SnSi$_7$C$_3$Ge$_5$ (space group R3m, No. 160), under +1.5% shear between [1$\bar{1}$00] and [11$\bar{2}$0]; hybrid DFT (HSE06); density of electronic states g(E) within roughly 0.4 eV on either side of the Fermi level 0.048 states/eV per atom; strain-induced change in total energy 0.793 meV per atom; shear stress 0.961 GPa
Hg4CdS3Se2 (space group R3m), on the lattice of Pb4CdS3Se2; hybrid DFT (HSE06); calculated energy gap 0.63 eV